When C12H9Br2NO2S (space group P-1) is calculated with r2SCAN+rVV10, the average electron effective mass is 9.80 m_e. When RbBeSbTe3 (space group P2_1/m) is calculated with r2SCAN+rVV10, the magnitude of C_Q(Be) is 0.131 MHz, the highest zero-field quadrupole resonance frequency of the Be nuclei is 0.068 MHz, the electric field gradient (EFG) V_zz at antimony nuclei is 3.49 ×10²¹ V/m², the EFG asymmetry parameter η at the Sb site is 0.96, the magnitude of C_Q(Sb) is 45.8 MHz and the highest zero-field quadrupole resonance frequency of the Sb nuclei is 12.2 MHz.